crystal; system; method; surface energy [J m⁻²]
H-phase Ti2AlN; (11-20)-oriented surface, 4.5 Å film; PET-OMat-S (machine-learned potential); 2.16